Calculated properties

r2SCAN+rVV10+SOC predicts that PtPd$_{14}$Bi intermetallic (space group Amm2, No. 38) has a density of states within about 0.4 eV of the Fermi level of 1.418 states/eV per atom.
optB88-vdW gives a neutral vacant Zr site (next to 6 N) in Zr$_7$C$_2$N$_5$ (space group P$\bar{1}$, No. 2) (28-atom supercell) a density of states within about 0.4 eV of the Fermi level of 0.232 states/eV per atom.
AM05 gives Bi replacing Nb in niobium oxide Nb$_4$O$_5$ (space group P4$_2$/nmc, No. 137) (1 in every 16 substituted) a density of states within about 0.4 eV of the Fermi level of 0.344 states/eV per atom.
DFT (PBEsol) gives In replacing Al (site 2 of 2) in LaIrAl$_2$ intermetallic (space group R3m, No. 160) (1 in every 16 substituted) a density of states within about 0.4 eV of the Fermi level of 0.668 states/eV per atom.
DFT (PBEsol) predicts that La substituting for Ti (14-fold site) in Ti (space group P6/mmm) (2.78% La) has a density of states within about 0.4 eV of the Fermi level of 1.228 states/eV per atom.
r2SCAN-L predicts that Ni replacing Rh in Nb$_2$IrRh intermetallic (space group P4/mmm, No. 123) (25% Ni doping) has a density of states within about 0.4 eV of the Fermi level of 0.847 states/eV per atom.
r2SCAN+SOC gives a neutral Al vacancy (next to 6 Al, 3 Co, 3 Ir and 2 Pt) in Ir2Co2PtAl5 (space group C2/m) (30-atom cell) a density of states within about 0.4 eV of the Fermi level of 0.356 states/eV per atom.
hybrid DFT (HSE06) predicts that Hf replacing Ta (3-fold site) in Ta$_3$AlC$_2$ MAX phase (16.7% Hf doping) has a density of states within about 0.4 eV of the Fermi level of 0.231 states/eV per atom.